Relaxed structures from a DFT study of SiH2I adsorbed on Si-terminated MnP-type RhSi(011) (axes b < a < c) precovered with 4.4 CH2CHCH2 per nm²

They can include metastable forms and reference structures, such as a clean host or a free molecule. Learned potentials proposed many of the starting structures, and made any amorphous part.

A slab (C21H37IRh48Si49), relaxed in rev-vdW-DF2 with the first 48 atoms held:
156
Lattice="13.2151 0 0 -5.5688 11.9845 0 0 0 25" pbc="T T F"
Si 12.645 1.027 6
Si 5.431 1.414 6
Si 7.949 4.023 6
Si 0.735 4.41 6
Si 3.253 7.019 6
Si 9.255 7.406 6
Si -1.443 10.016 6
Si 4.559 10.403 6
Rh 10.353 0.718 6.726
Rh 1.421 2.201 6.726
Rh 5.657 3.714 6.726
Rh 9.94 5.197 6.726
Rh 0.961 6.71 6.726
Rh 5.244 8.194 6.726
Rh -3.735 9.707 6.726
Rh 0.548 11.19 6.726
Rh 3.475 0.243 6.992
Rh 7.711 1.756 6.992
Rh -1.221 3.239 6.992
Rh 3.015 4.752 6.992
Rh 7.298 6.235 6.992
Rh -1.681 7.748 6.992
Rh 2.602 9.231 6.992
Rh 6.838 10.744 6.992
Si 3.701 2.543 7.718
Si 9.702 2.93 7.718
Si -0.995 5.539 7.718
Si 5.006 5.926 7.718
Si 7.524 8.535 7.718
Si 0.31 8.922 7.718
Si 2.828 11.531 7.718
Si -4.386 11.918 7.718
Si 0.161 2.173 8.795
Si 6.162 2.559 8.795
Si 8.68 5.169 8.795
Si 1.466 5.556 8.795
Si 3.984 8.165 8.795
Si -3.23 8.552 8.795
Si -0.712 11.161 8.795
Si 5.289 11.548 8.795
Rh 6.848 0.35 9.521
Rh 11.084 1.863 9.521
Rh 2.152 3.346 9.521
Rh 6.388 4.859 9.521
Rh -2.544 6.343 9.521
Rh 1.692 7.856 9.521
Rh 5.975 9.339 9.521
Rh -3.004 10.852 9.521
Rh 4.246 1.411 9.738
Rh -0.455 4.389 9.705
Rh 3.748 5.925 9.729
Rh 8.071 7.397 9.747
Rh -0.962 8.925 9.712
Rh 3.361 10.38 9.704
Rh 7.565 11.938 9.693
Rh 8.433 2.919 9.756
Si 8.238 9.725 10.435
Si 9.121 0.715 10.472
Si 1.958 1.084 10.473
Si 4.441 3.697 10.546
Si 10.468 4.075 10.485
Si -0.28 6.718 10.474
Si 5.775 7.063 10.489
Si 1.067 10.071 10.464
Si 6.923 3.822 11.642
Si 5.655 0.428 11.708
Si 11.636 0.831 11.685
Si 0.992 3.412 11.727
Si 9.477 6.367 11.727
Si 2.249 6.805 11.73
Si 4.761 9.433 11.707
Si -2.44 9.802 11.701
Rh 6.823 10.577 12.124
Rh 3.312 0.177 12.216
Rh -1.362 3.19 12.182
Rh 3.035 4.586 12.217
Rh 7.116 6.159 12.24
Rh -1.686 7.561 12.194
Rh 2.432 9.155 12.168
Rh 0.687 1.148 12.404
Rh 7.674 1.589 12.395
Rh 9.196 4.101 12.434
Rh 0.302 5.589 12.404
Rh 4.516 7.171 12.443
Rh 8.81 8.565 12.403
Rh -0.188 10.12 12.412
Rh 4.097 11.603 12.414
Rh 5.023 2.628 12.68
Si 6.532 8.36 13.223
Si -4.22 10.955 13.181
Si 10.005 1.908 13.303
Si -1.986 5.307 13.292
Si 0.504 7.926 13.292
Si 1.823 11.235 13.326
Si 2.69 2.323 13.355
Si 5.16 5.04 13.397
Si 6.871 2.586 14.332
H 5.205 2.223 14.388
H 7.246 4.043 14.498
C 8.662 8.982 14.735
H -0.922 11.492 14.655
H 9.402 8.173 14.755
H 6.15 11.787 14.816
C 7.263 8.588 15.013
C -4.072 10.339 15.018
C 10.632 1.7 15.119
H 11.524 2.35 15.138
C -2.134 5.207 15.215
H 2.65 6.834 15.246
C 0.607 7.647 15.195
C 1.85 11.02 15.214
C 2.473 2.268 15.271
H 3.68 5.048 15.261
C 4.786 5.085 15.305
H 0.035 6.713 15.324
H 2.354 10.041 15.338
H -3.009 10.374 15.289
H 10.488 4.305 15.429
C 11.012 0.305 15.492
H 2.942 1.296 15.515
H 0.424 1.489 15.49
H -1.096 4.984 15.53
H 7.223 7.598 15.488
H 6.698 9.33 15.597
H 2.575 11.745 15.619
H 3.093 3.051 15.73
H 4.908 7.243 15.702
H 0.042 8.452 15.695
H -4.692 10.927 15.709
C -0.644 11.266 15.693
H 9.901 2.114 15.833
C 1.082 2.315 15.79
H 5.114 4.156 15.795
C 1.953 7.467 15.807
H -2.128 7.299 15.927
C -2.689 6.357 15.973
C 5.213 6.266 16.095
C 0.619 11.036 16.06
H -1.441 11.268 16.44
C 0.597 3.268 16.596
C 4.994 11.63 16.567
C 9.414 6.295 16.715
H 8.833 5.372 16.797
H 5.305 10.606 16.783
I 7.166 2.223 16.856
H 1.219 4.104 16.93
H -0.426 3.228 16.974
C 2.336 7.986 16.979
H 0.81 10.849 17.126
C 5.904 6.209 17.24
H 9.861 0.104 17.269
H 9.05 7.16 17.272
H 3.323 7.788 17.396
H 1.659 8.61 17.568
H 6.22 5.255 17.668
H 6.175 7.114 17.787

A slab (C21H37IRh48Si49), relaxed in rev-vdW-DF2 with the first 48 atoms held:
156
Lattice="13.2151 0 0 -5.5688 11.9845 0 0 0 25" pbc="T T F"
Si 12.645 1.027 6
Si 5.431 1.414 6
Si 7.949 4.023 6
Si 0.735 4.41 6
Si 3.253 7.019 6
Si 9.255 7.406 6
Si -1.443 10.016 6
Si 4.559 10.403 6
Rh 10.353 0.718 6.726
Rh 1.421 2.201 6.726
Rh 5.657 3.714 6.726
Rh 9.94 5.197 6.726
Rh 0.961 6.71 6.726
Rh 5.244 8.194 6.726
Rh -3.735 9.707 6.726
Rh 0.548 11.19 6.726
Rh 3.475 0.243 6.992
Rh 7.711 1.756 6.992
Rh -1.221 3.239 6.992
Rh 3.015 4.752 6.992
Rh 7.298 6.235 6.992
Rh -1.681 7.748 6.992
Rh 2.602 9.231 6.992
Rh 6.838 10.744 6.992
Si 3.701 2.543 7.718
Si 9.702 2.93 7.718
Si -0.995 5.539 7.718
Si 5.006 5.926 7.718
Si 7.524 8.535 7.718
Si 0.31 8.922 7.718
Si 2.828 11.531 7.718
Si -4.386 11.918 7.718
Si 0.161 2.173 8.795
Si 6.162 2.559 8.795
Si 8.68 5.169 8.795
Si 1.466 5.556 8.795
Si 3.984 8.165 8.795
Si -3.23 8.552 8.795
Si -0.712 11.161 8.795
Si 5.289 11.548 8.795
Rh 6.848 0.35 9.521
Rh 11.084 1.863 9.521
Rh 2.152 3.346 9.521
Rh 6.388 4.859 9.521
Rh -2.544 6.343 9.521
Rh 1.692 7.856 9.521
Rh 5.975 9.339 9.521
Rh -3.004 10.852 9.521
Rh 4.23 1.417 9.727
Rh -0.466 4.381 9.744
Rh 8.061 7.391 9.699
Rh -0.957 8.931 9.703
Rh 3.367 10.397 9.743
Rh 8.44 2.905 9.761
Rh 3.731 5.898 9.791
Rh 7.58 11.944 9.75
Si -0.274 6.718 10.444
Si 5.779 7.074 10.447
Si 9.149 0.695 10.514
Si 1.956 1.09 10.472
Si 10.471 4.065 10.487
Si 8.244 9.718 10.453
Si 1.069 10.049 10.462
Si 4.415 3.704 10.59
Si 5.557 0.46 11.619
Si 1.009 3.41 11.645
Si 6.954 3.804 11.635
Si 11.575 0.759 11.65
Si 9.484 6.405 11.672
Si 2.243 6.786 11.708
Si 4.773 9.41 11.719
Si -2.46 9.822 11.708
Rh 7.162 6.141 12.139
Rh -1.678 7.593 12.138
Rh 3.273 0.192 12.203
Rh 2.419 9.111 12.213
Rh 6.832 10.512 12.193
Rh 0.579 1.09 12.447
Rh 7.635 1.579 12.351
Rh -1.326 3.105 12.358
Rh 9.216 4.115 12.423
Rh 0.269 5.581 12.388
Rh 4.529 7.146 12.392
Rh 8.831 8.58 12.374
Rh -0.2 10.128 12.435
Rh 3.001 4.618 12.53
Rh 4.091 11.548 12.587
Rh 5.011 2.644 12.7
Si 1.78 11.248 12.999
Si -2.04 5.386 13.236
Si 9.912 1.976 13.317
Si 2.67 2.264 13.283
Si 5.358 5.055 13.293
Si 0.468 7.903 13.273
Si 6.588 8.251 13.286
Si -4.182 10.881 13.306
Si 6.668 2.132 14.388
H 4.977 2.214 14.385
C -0.48 3.082 14.378
C 0.377 1.901 14.482
H 0.083 4.013 14.511
H 2.616 6.545 14.614
H 5.971 11.593 14.569
C 2.541 5.458 14.7
C 4.914 11.824 14.747
H 4.343 9.73 14.767
C 4.024 10.77 14.847
H -0.141 1.018 14.887
H 1.548 5.059 14.901
C 1.786 2.134 14.982
H -1.361 3.088 15.024
C 10.132 1.255 15.093
C 3.647 4.756 15.136
H 8.707 5.14 15.143
C -2.385 5.71 15.113
H -2.574 6.8 15.126
H 8.116 8.164 15.104
H 7.176 3.299 15.169
C 5 5.307 15.184
C 0.394 7.818 15.202
C 7.021 7.999 15.169
C -3.961 10.729 15.218
H 3.064 10.933 15.34
H 4.994 6.389 15.367
H 6.908 6.927 15.384
H -0.618 8.238 15.363
H -1.883 11.49 15.36
H 2.201 1.253 15.492
H 3.534 3.721 15.455
H 0.371 6.773 15.542
H 9.17 1.302 15.624
H -4.497 9.846 15.582
H -4.499 11.599 15.635
H 10.888 1.731 15.73
H 1.831 2.982 15.681
C 9.661 4.97 15.661
H -1.479 5.534 15.717
H 1.393 9.689 15.711
C -2.559 10.707 15.725
H 5.68 4.781 15.864
C 1.393 8.62 15.945
H 6.518 9.923 16.121
C 6.431 8.838 16.243
I 6.422 0.519 16.355
C -2.091 9.805 16.596
C 9.691 4.137 16.709
C 2.26 8.162 16.857
H -2.727 9.005 16.988
H -1.065 9.849 16.965
H 8.796 3.617 17.054
H 2.293 7.107 17.142
H 10.615 3.954 17.265
C 5.816 8.373 17.336
H 2.965 8.83 17.352
H 5.703 7.302 17.523
H 5.41 9.05 18.088

A slab (C21H37IRh48Si49), relaxed in rev-vdW-DF2 with the first 48 atoms held:
156
Lattice="13.2151 0 0 -5.5688 11.9845 0 0 0 25" pbc="T T F"
Si 12.645 1.027 6
Si 5.431 1.414 6
Si 7.949 4.023 6
Si 0.735 4.41 6
Si 3.253 7.019 6
Si 9.255 7.406 6
Si -1.443 10.016 6
Si 4.559 10.403 6
Rh 10.353 0.718 6.726
Rh 1.421 2.201 6.726
Rh 5.657 3.714 6.726
Rh 9.94 5.197 6.726
Rh 0.961 6.71 6.726
Rh 5.244 8.194 6.726
Rh -3.735 9.707 6.726
Rh 0.548 11.19 6.726
Rh 3.475 0.243 6.992
Rh 7.711 1.756 6.992
Rh -1.221 3.239 6.992
Rh 3.015 4.752 6.992
Rh 7.298 6.235 6.992
Rh -1.681 7.748 6.992
Rh 2.602 9.231 6.992
Rh 6.838 10.744 6.992
Si 3.701 2.543 7.718
Si 9.702 2.93 7.718
Si -0.995 5.539 7.718
Si 5.006 5.926 7.718
Si 7.524 8.535 7.718
Si 0.31 8.922 7.718
Si 2.828 11.531 7.718
Si -4.386 11.918 7.718
Si 0.161 2.173 8.795
Si 6.162 2.559 8.795
Si 8.68 5.169 8.795
Si 1.466 5.556 8.795
Si 3.984 8.165 8.795
Si -3.23 8.552 8.795
Si -0.712 11.161 8.795
Si 5.289 11.548 8.795
Rh 6.848 0.35 9.521
Rh 11.084 1.863 9.521
Rh 2.152 3.346 9.521
Rh 6.388 4.859 9.521
Rh -2.544 6.343 9.521
Rh 1.692 7.856 9.521
Rh 5.975 9.339 9.521
Rh -3.004 10.852 9.521
Rh 4.229 1.417 9.73
Rh -0.466 4.381 9.746
Rh 8.062 7.389 9.696
Rh -0.957 8.93 9.704
Rh 3.367 10.397 9.742
Rh 8.44 2.904 9.761
Rh 3.732 5.901 9.785
Rh 7.581 11.946 9.751
Si -0.276 6.718 10.448
Si 5.779 7.075 10.447
Si 9.151 0.692 10.518
Si 1.955 1.088 10.479
Si 10.473 4.064 10.486
Si 8.245 9.718 10.45
Si 1.071 10.048 10.459
Si 4.416 3.707 10.58
Si 5.554 0.452 11.615
Si 1.004 3.409 11.644
Si 6.956 3.806 11.633
Si 11.576 0.759 11.654
Si 9.489 6.404 11.674
Si 2.244 6.788 11.703
Si 4.772 9.415 11.72
Si -2.46 9.819 11.708
Rh 7.165 6.146 12.138
Rh -1.673 7.59 12.148
Rh 3.272 0.189 12.211
Rh 2.421 9.112 12.212
Rh 6.83 10.513 12.187
Rh 7.629 1.577 12.342
Rh -1.327 3.097 12.364
Rh 9.213 4.113 12.419
Rh 0.271 5.579 12.39
Rh 4.533 7.15 12.393
Rh 8.83 8.579 12.368
Rh -0.199 10.122 12.43
Rh 0.583 1.088 12.462
Rh 3.007 4.623 12.5
Rh 4.09 11.553 12.6
Rh 5.011 2.648 12.69
Si 1.778 11.243 13.004
Si -2.038 5.376 13.237
Si 9.899 1.981 13.321
Si 2.674 2.279 13.269
Si 5.362 5.053 13.282
Si 0.48 7.899 13.279
Si 6.588 8.26 13.287
Si -4.186 10.874 13.309
Si 6.615 2.029 14.382
H 4.94 2.249 14.374
C -0.482 3.048 14.39
C 0.414 1.896 14.506
H 0.054 3.996 14.526
H 2.676 6.547 14.592
H 5.973 11.643 14.581
C 2.601 5.463 14.696
H 4.375 9.738 14.768
C 4.909 11.845 14.758
H -0.056 0.998 14.938
H 1.603 5.07 14.894
C 4.041 10.772 14.855
C 1.816 2.206 14.98
H -1.366 3.028 15.03
C 10.087 1.265 15.104
H 8.708 5.081 15.132
C -2.391 5.682 15.111
H -2.593 6.771 15.129
H 8.121 8.343 15.1
C 3.701 4.773 15.167
C 5.058 5.306 15.186
C 0.426 7.814 15.213
C 7.057 8.039 15.163
H -1.847 10.086 15.243
C -3.953 10.718 15.222
H 7.148 3.082 15.299
H 7.076 6.954 15.349
H 3.081 10.923 15.35
H 5.082 6.39 15.364
H -0.539 8.324 15.389
H 2.279 1.386 15.546
H 3.584 3.74 15.493
H 0.297 6.771 15.542
H 9.106 1.287 15.603
H 1.83 3.098 15.62
H -3.777 11.746 15.569
C 9.66 4.938 15.664
H -1.486 5.513 15.717
H 1.662 9.543 15.705
C -2.824 9.868 15.696
H 8.312 10.397 15.675
H 10.809 1.755 15.769
H 5.752 4.767 15.841
C 1.507 8.495 15.965
I 6.174 0.207 16.129
H 6.306 9.853 16.173
C 6.392 8.766 16.275
C -2.92 8.923 16.64
C 9.689 4.139 16.738
C 2.276 7.95 16.915
H -2.047 8.363 16.979
H 8.797 3.62 17.092
H -3.871 8.692 17.127
H 2.159 6.908 17.224
H 10.611 3.983 17.306
C 5.914 8.201 17.39
H 3.054 8.529 17.413
H 5.973 7.123 17.56
H 5.455 8.802 18.177

A slab (C21H37IRh48Si49), relaxed in rev-vdW-DF2 with the first 48 atoms held:
156
Lattice="13.2151 0 0 -5.5688 11.9845 0 0 0 25" pbc="T T F"
Si 12.645 1.027 6
Si 5.431 1.414 6
Si 7.949 4.023 6
Si 0.735 4.41 6
Si 3.253 7.019 6
Si 9.255 7.406 6
Si -1.443 10.016 6
Si 4.559 10.403 6
Rh 10.353 0.718 6.726
Rh 1.421 2.201 6.726
Rh 5.657 3.714 6.726
Rh 9.94 5.197 6.726
Rh 0.961 6.71 6.726
Rh 5.244 8.194 6.726
Rh -3.735 9.707 6.726
Rh 0.548 11.19 6.726
Rh 3.475 0.243 6.992
Rh 7.711 1.756 6.992
Rh -1.221 3.239 6.992
Rh 3.015 4.752 6.992
Rh 7.298 6.235 6.992
Rh -1.681 7.748 6.992
Rh 2.602 9.231 6.992
Rh 6.838 10.744 6.992
Si 3.701 2.543 7.718
Si 9.702 2.93 7.718
Si -0.995 5.539 7.718
Si 5.006 5.926 7.718
Si 7.524 8.535 7.718
Si 0.31 8.922 7.718
Si 2.828 11.531 7.718
Si -4.386 11.918 7.718
Si 0.161 2.173 8.795
Si 6.162 2.559 8.795
Si 8.68 5.169 8.795
Si 1.466 5.556 8.795
Si 3.984 8.165 8.795
Si -3.23 8.552 8.795
Si -0.712 11.161 8.795
Si 5.289 11.548 8.795
Rh 6.848 0.35 9.521
Rh 11.084 1.863 9.521
Rh 2.152 3.346 9.521
Rh 6.388 4.859 9.521
Rh -2.544 6.343 9.521
Rh 1.692 7.856 9.521
Rh 5.975 9.339 9.521
Rh -3.004 10.852 9.521
Rh 4.231 1.417 9.726
Rh -0.467 4.381 9.744
Rh 8.061 7.39 9.699
Rh -0.957 8.929 9.706
Rh 3.367 10.397 9.74
Rh 7.58 11.944 9.749
Rh 8.44 2.905 9.76
Rh 3.731 5.899 9.791
Si -0.277 6.718 10.45
Si 5.781 7.073 10.449
Si 9.151 0.693 10.513
Si 1.957 1.09 10.469
Si 10.47 4.066 10.488
Si 8.245 9.718 10.452
Si 1.069 10.049 10.459
Si 4.415 3.706 10.585
Si 5.556 0.455 11.616
Si 11.576 0.759 11.649
Si 1.009 3.411 11.643
Si 6.954 3.807 11.635
Si 9.485 6.405 11.678
Si 2.242 6.784 11.708
Si 4.773 9.414 11.72
Si -2.458 9.814 11.708
Rh 7.162 6.145 12.145
Rh 3.274 0.186 12.197
Rh -1.679 7.585 12.152
Rh 2.423 9.114 12.205
Rh 6.832 10.514 12.19
Rh 7.634 1.576 12.342
Rh 0.583 1.085 12.444
Rh -1.323 3.103 12.352
Rh 9.216 4.118 12.428
Rh 0.268 5.58 12.392
Rh 4.528 7.146 12.392
Rh 8.829 8.58 12.373
Rh -0.199 10.125 12.434
Rh 3.001 4.615 12.525
Rh 4.093 11.556 12.592
Rh 5.01 2.639 12.688
Si 1.782 11.246 12.994
Si 9.908 1.982 13.313
Si 2.675 2.26 13.277
Si 5.357 5.053 13.292
Si -2.05 5.372 13.259
Si 0.474 7.905 13.274
Si 6.58 8.265 13.28
Si -4.177 10.877 13.304
Si 6.666 2.136 14.376
H 4.973 2.201 14.369
C -0.457 3.058 14.363
C 0.401 1.881 14.477
H 0.095 3.995 14.51
H 2.627 6.53 14.616
H 5.958 11.622 14.586
C 2.551 5.444 14.704
H 4.327 9.759 14.784
C 4.9 11.852 14.76
H -0.118 1 14.885
H 1.558 5.044 14.902
C 4.008 10.799 14.857
C 1.806 2.119 14.98
H -1.343 3.045 14.995
C 10.118 1.286 15.1
H 7.185 3.315 15.123
C 3.656 4.742 15.144
C -2.336 5.736 15.145
H -2.937 6.663 15.087
H 8.095 8.162 15.1
C 5.007 5.295 15.188
C 0.446 7.838 15.204
C 6.995 8.033 15.165
C -3.935 10.715 15.213
H 3.046 10.966 15.343
H -1.869 11.513 15.342
H 4.998 6.377 15.375
H 6.844 6.97 15.391
H -0.58 8.212 15.385
H 2.227 1.239 15.485
H 3.545 3.706 15.459
H 9.154 1.339 15.627
H -1.358 6.022 15.559
H 0.486 6.797 15.556
H -4.448 9.819 15.575
H -4.489 11.571 15.643
H 10.876 1.756 15.738
H 1.845 2.965 15.683
H 1.369 9.752 15.688
C -2.53 10.718 15.709
H 5.692 4.766 15.861
H 8.23 5.459 15.95
C 1.424 8.685 15.922
C 10.222 4.737 16.029
H 6.55 9.979 16.105
C 6.434 8.898 16.235
C 8.922 4.714 16.349
I 6.421 0.572 16.383
H 10.876 3.983 16.482
C -2.04 9.823 16.575
C 2.328 8.266 16.816
H -1.013 9.886 16.938
H 8.516 3.964 17.031
H -2.658 9.01 16.968
H 2.411 7.213 17.101
C 5.818 8.454 17.336
H 3.013 8.963 17.298
H 5.68 7.387 17.529
H 5.436 9.144 18.089

A slab (C21H37IRh48Si49), relaxed in rev-vdW-DF2 with the first 48 atoms held:
156
Lattice="13.2151 0 0 -5.5688 11.9845 0 0 0 25" pbc="T T F"
Si 12.645 1.027 6
Si 5.431 1.414 6
Si 7.949 4.023 6
Si 0.735 4.41 6
Si 3.253 7.019 6
Si 9.255 7.406 6
Si -1.443 10.016 6
Si 4.559 10.403 6
Rh 10.353 0.718 6.726
Rh 1.421 2.201 6.726
Rh 5.657 3.714 6.726
Rh 9.94 5.197 6.726
Rh 0.961 6.71 6.726
Rh 5.244 8.194 6.726
Rh -3.735 9.707 6.726
Rh 0.548 11.19 6.726
Rh 3.475 0.243 6.992
Rh 7.711 1.756 6.992
Rh -1.221 3.239 6.992
Rh 3.015 4.752 6.992
Rh 7.298 6.235 6.992
Rh -1.681 7.748 6.992
Rh 2.602 9.231 6.992
Rh 6.838 10.744 6.992
Si 3.701 2.543 7.718
Si 9.702 2.93 7.718
Si -0.995 5.539 7.718
Si 5.006 5.926 7.718
Si 7.524 8.535 7.718
Si 0.31 8.922 7.718
Si 2.828 11.531 7.718
Si -4.386 11.918 7.718
Si 0.161 2.173 8.795
Si 6.162 2.559 8.795
Si 8.68 5.169 8.795
Si 1.466 5.556 8.795
Si 3.984 8.165 8.795
Si -3.23 8.552 8.795
Si -0.712 11.161 8.795
Si 5.289 11.548 8.795
Rh 6.848 0.35 9.521
Rh 11.084 1.863 9.521
Rh 2.152 3.346 9.521
Rh 6.388 4.859 9.521
Rh -2.544 6.343 9.521
Rh 1.692 7.856 9.521
Rh 5.975 9.339 9.521
Rh -3.004 10.852 9.521
Rh 4.231 1.4 9.732
Rh -0.447 4.404 9.718
Rh -0.958 8.925 9.699
Rh 3.342 10.37 9.739
Rh 7.583 11.927 9.74
Rh 8.453 2.95 9.804
Rh 3.765 5.95 9.772
Rh 8.07 7.41 9.767
Si -0.285 6.726 10.431
Si 9.098 0.723 10.46
Si 1.924 1.082 10.531
Si 4.411 3.715 10.48
Si 10.454 4.111 10.471
Si 5.802 7.056 10.518
Si 8.27 9.698 10.518
Si 1.055 10.07 10.489
Si 11.667 0.754 11.614
Si 6.928 3.834 11.636
Si 4.786 9.406 11.605
Si 5.643 0.411 11.687
Si 0.962 3.307 11.708
Si 9.424 6.341 11.702
Si 2.222 6.738 11.669
Si -2.469 9.746 11.659
Rh -1.409 3.142 12.1
Rh -1.7 7.488 12.142
Rh 3.298 0.141 12.194
Rh 3.002 4.501 12.21
Rh 6.848 10.538 12.201
Rh 7.073 6.137 12.312
Rh 2.464 9.1 12.34
Rh 7.676 1.592 12.393
Rh 5.025 2.601 12.435
Rh 0.292 5.47 12.371
Rh -0.208 10.082 12.418
Rh 4.083 11.565 12.369
Rh 4.426 7.147 12.48
Rh 0.628 1.105 12.614
Rh 8.831 8.494 12.588
Rh 9.182 4.066 12.658
Si 10.104 1.816 13.236
Si -1.946 5.264 13.232
Si 0.442 7.867 13.21
Si 6.525 8.347 13.228
Si 2.782 2.246 13.349
Si -4.146 10.931 13.253
Si 1.724 11.316 13.285
Si 5.135 4.959 13.389
H 8.84 4.453 14.23
Si 7.675 2.991 14.267
C 3.255 9.151 14.397
C 4.305 8.161 14.499
H -2.412 8.815 14.51
H 6.572 3.902 14.637
C 0.194 5.676 14.642
H 3.624 10.158 14.636
H 9.448 6.77 14.718
C -3.486 8.91 14.704
H 0.902 4.848 14.777
C 8.977 7.749 14.807
C 12.131 0.758 14.903
C 0.131 1.396 14.929
C 0.713 7.04 14.946
H 3.993 7.189 14.9
C 5.671 8.619 14.912
H 6.554 11.648 14.886
C 10.828 1.428 14.995
C -1.232 5.373 15.017
H 2.35 8.916 14.961
H 0.161 2.472 15.113
C -3.983 10.278 15.057
H 6.342 0.444 15.163
C 3.156 1.968 15.245
H 4.255 2.125 15.242
H 1.795 7.016 15.15
H 5.691 9.667 15.248
H -1.237 10.887 15.225
C 1.403 11.523 15.178
H 1 0.835 15.256
C 4.686 4.948 15.294
H 3.613 5.215 15.273
H 8.025 7.766 15.333
H 3.038 0.884 15.412
H 10.107 0.794 15.53
H 10.91 2.389 15.525
H -1.338 4.398 15.52
H 8.236 10.233 15.526
H 4.7 3.88 15.555
H -1.692 6.159 15.637
H 6.078 7.965 15.692
H -3.3 10.83 15.717
H 2.344 11.814 15.666
H 7.411 5.543 15.822
H 0.189 7.549 15.768
C -0.619 10.251 15.867
C 0.702 10.454 15.935
H 2.404 3.814 16.225
C 2.527 2.735 16.363
C 5.372 5.677 16.408
H -1.122 9.472 16.442
C 6.685 5.857 16.573
H 1.307 9.817 16.591
I 8.104 2.57 16.776
H 4.703 6.035 17.202
C 2.114 2.197 17.515
H 7.082 6.328 17.475
H 2.213 1.127 17.716
H 1.662 2.807 18.299

A slab (C21H35Rh48Si48), relaxed in rev-vdW-DF2 with the first 48 atoms held:
152
Lattice="13.2151 0 0 -5.5688 11.9845 0 0 0 25" pbc="T T F"
Si 12.645 1.027 6
Si 5.431 1.414 6
Si 7.949 4.023 6
Si 0.735 4.41 6
Si 3.253 7.019 6
Si 9.255 7.406 6
Si -1.443 10.016 6
Si 4.559 10.403 6
Rh 10.353 0.718 6.726
Rh 1.421 2.201 6.726
Rh 5.657 3.714 6.726
Rh 9.94 5.197 6.726
Rh 0.961 6.71 6.726
Rh 5.244 8.194 6.726
Rh -3.735 9.707 6.726
Rh 0.548 11.19 6.726
Rh 3.475 0.243 6.992
Rh 7.711 1.756 6.992
Rh -1.221 3.239 6.992
Rh 3.015 4.752 6.992
Rh 7.298 6.235 6.992
Rh -1.681 7.748 6.992
Rh 2.602 9.231 6.992
Rh 6.838 10.744 6.992
Si 3.701 2.543 7.718
Si 9.702 2.93 7.718
Si -0.995 5.539 7.718
Si 5.006 5.926 7.718
Si 7.524 8.535 7.718
Si 0.31 8.922 7.718
Si 2.828 11.531 7.718
Si -4.386 11.918 7.718
Si 0.161 2.173 8.795
Si 6.162 2.559 8.795
Si 8.68 5.169 8.795
Si 1.466 5.556 8.795
Si 3.984 8.165 8.795
Si -3.23 8.552 8.795
Si -0.712 11.161 8.795
Si 5.289 11.548 8.795
Rh 6.848 0.35 9.521
Rh 11.084 1.863 9.521
Rh 2.152 3.346 9.521
Rh 6.388 4.859 9.521
Rh -2.544 6.343 9.521
Rh 1.692 7.856 9.521
Rh 5.975 9.339 9.521
Rh -3.004 10.852 9.521
Rh 4.23 1.398 9.704
Rh 8.438 2.93 9.72
Rh -0.473 4.375 9.744
Rh 3.738 5.93 9.721
Rh 8.059 7.387 9.707
Rh -0.96 8.928 9.701
Rh 3.374 10.397 9.741
Rh 7.576 11.938 9.752
Si -0.28 6.719 10.449
Si 9.13 0.709 10.504
Si 1.942 1.088 10.476
Si 4.413 3.729 10.482
Si 10.464 4.068 10.486
Si 5.765 7.074 10.479
Si 8.234 9.713 10.479
Si 1.066 10.054 10.469
Si 5.575 0.429 11.649
Si 0.969 3.395 11.647
Si 11.574 0.76 11.673
Si 6.935 3.806 11.703
Si 9.473 6.428 11.688
Si 2.242 6.789 11.733
Si 4.776 9.385 11.731
Si -2.457 9.812 11.71
Rh 3.274 0.186 12.179
Rh 7.679 1.554 12.194
Rh 3.003 4.564 12.228
Rh 7.142 6.164 12.176
Rh -1.673 7.591 12.165
Rh 2.424 9.123 12.202
Rh 6.83 10.522 12.222
Rh 4.983 2.598 12.416
Rh -1.342 3.1 12.377
Rh 9.205 4.136 12.412
Rh 0.27 5.576 12.381
Rh 4.508 7.097 12.429
Rh 8.811 8.592 12.419
Rh 0.592 1.099 12.477
Rh -0.193 10.109 12.452
Rh 4.094 11.544 12.57
Si 1.776 11.302 13.018
Si 2.725 2.314 13.231
Si -2.034 5.382 13.242
Si 9.83 1.997 13.277
Si 5.244 4.916 13.293
Si 0.511 7.888 13.294
Si 6.526 8.278 13.319
Si -4.159 10.894 13.312
C -0.446 3.063 14.407
C 0.499 1.958 14.525
H 0.045 4.034 14.565
H 5.757 11.679 14.729
H 4.083 9.841 14.817
C 3.774 10.885 14.835
C 4.693 11.925 14.792
H 0.068 1.029 14.931
H -2.545 8.832 14.909
C 1.9 2.294 14.964
H -1.341 2.97 15.025
H 8.68 5.666 15.029
C 9.897 1.358 15.089
H 6.521 3.87 15.083
C 5.727 4.636 15.149
C -2.336 5.672 15.13
H -2.604 11.38 15.112
H -2.232 6.764 15.24
C 0.822 7.639 15.187
C 6.446 8.167 15.248
C -3.529 10.774 15.152
H 1.871 7.309 15.294
H 2.79 11.063 15.281
H 8.88 1.444 15.503
H 1.973 3.254 15.495
H 6.179 5.561 15.534
H 0.177 6.793 15.481
H 5.579 7.543 15.521
H 7.358 7.566 15.45
H 2.351 1.498 15.574
C 9.527 5.228 15.573
C -3.191 9.393 15.599
H -1.543 5.204 15.736
H 10.602 1.851 15.771
H 7.205 10.161 15.783
H 4.314 3.13 15.892
H -4.215 11.271 15.859
C 4.602 4.181 16.005
C 0.528 8.831 16.03
H -0.505 9.196 16.012
C 6.482 9.397 16.082
C 9.281 4.355 16.558
C -3.59 8.812 16.736
H 8.262 4.071 16.828
C 1.416 9.469 16.8
C 3.911 4.952 16.855
H 2.455 9.135 16.872
H 4.161 6.006 17.003
H -3.293 7.793 16.994
H 10.092 3.906 17.138
C 5.711 9.619 17.151
H 3.081 4.556 17.442
H 1.131 10.335 17.401
H 4.979 8.882 17.491
H -4.234 9.329 17.451
H 5.781 10.545 17.725
